| Compound | Symmetry | Functional | Result |
|---|---|---|---|
| SrNiC | P4/nmm | r2SCAN+rVV10 | modulus of rigidity 28.4 GPa; tensile modulus 73.9 GPa; Poisson's ratio σ 0.30; crystal density 4.97 g cm⁻³; bulk modulus of elasticity 59.8 GPa; elastic anisotropy index Aᵁ 5.4 |
| ZnBeS2 | I-42d | HSE06 | calculated minimum direct energy gap 4.15 eV; calculated band gap in the presence of spin-orbit coupling 4.14 eV |
| tetragonal NpTl2RbF8 | I-4m2 | HSE06 | calculated minimum direct energy gap 2.30 eV |
| orthorhombic Cu2BaS3 | Immm | r2SCAN | modulus of rigidity 21.5 GPa; tensile modulus 58.6 GPa; Poisson's ratio σ 0.36; crystal density 4.93 g cm⁻³; bulk modulus of elasticity 68.1 GPa; elastic anisotropy index Aᵁ 1.4 |